Simulation summary

intermetallic TaGaCo2 in I4/mmm; MACE-MPA-0 (machine-learned potential) (remark: doubtful: the cell and its end members may not have kept one structure); alloy formation enthalpy from the I4/mmm parent compounds TaCo3 and TaGa3 -203.2 meV atom⁻¹